Ga<sub>2</sub>AlAs<sub>3</sub> (Imm2), (010) face, slab thickness = 18.1 Å | PBE+rVV10L | E<sub>vac</sub> − E<sub>CBM</sub>: 4.25 eV